1. h-BN-like bulk AlN (layers kept flat) with 8.33% cation-site Si and 8.33% anion-site C substitution, stress-free, Al$_{44}$Si$_{4}$C$_{4}$N$_{44}$ SQS supercell, one configuration: r2SCAN+rVV10 effective coordination number of C 4.6, average bond distance of C to its bonded neighbors 1.929 Å